DFT results

[WC] Al3GaP3Sb in Pmm2 (remark: doubtful): average electron effective mass = 0.30 m0
[DFT-LDA] SnHgTeSe in Cm: average electron effective mass = 0.28 m0